First-principles data

Task: estimate the ωB97X-D3(BJ) result for the gas-phase oxidative addition Pt(CH3)2 + HBr → PtH(CH3)2Br (remark: the path may end in a higher isomer of the product).
Answer: Hirshfeld charge on the Pt in the product 0.40 e